First-principles data

Q: What does r2SCAN give for CrRuIr2 [Pmm2]?
A: The shear modulus is 186 GPa, the Young's modulus is 461 GPa, the Poisson ratio is 0.24, the density is 16.4 g/cm³, the hydrostatic bulk modulus is 290 GPa and the universal anisotropy index is 0.11.